* Pb2ScTaO6 in Pmm2, Cl substituting for O (site 3 of 5), 16.7% Cl: rSCAN theoretical width of the largest electronic gap close to E<sub>F</sub> 1.979 eV, theoretical occupied-unoccupied gap 0.000 eV
* B1 lead sulphide, Sn<sub>Pb</sub> defect, x_Sn = 6.25%: LC-ωPBE (remark: doubtful: the cell, or its vacuum, may be too small for this result) theoretical width of the largest electronic gap close to E<sub>F</sub> 4.380 eV, theoretical occupied-unoccupied gap 4.380 eV; vs measured: undoped PbS (cubic, Fm-3m): band gap = 0.41 eV (298 K)